Simulation summary

DFT (r2SCAN) gives niobium on the silicon site (NbSi) in ruthenium monosilicide (RuSi) in Pm-3m (remark: not checked against measurements; may not be converged with the cell's size) a solution energy of Nb relative to bulk Nb and bulk Si of 0.92 eV.